Computed values

Task: estimate the r2SCAN result for LaRhAuGa2 intermetallic (space group P4/nmm, tetragonal).
Answer: absorption cross section per unit volume of a small sphere in water from 400 to 700 nm 24 μm²/μm³ and absorption cross section per unit volume of a small sphere in water from 700 to 1350 nm 5.8 μm²/μm³

Task: estimate the r2SCAN result for Y3IrPt2In2Sn (space group Amm2, orthorhombic).
Answer: interband ε2 at 3 eV 14 and interband ε2 at 5 eV 9.0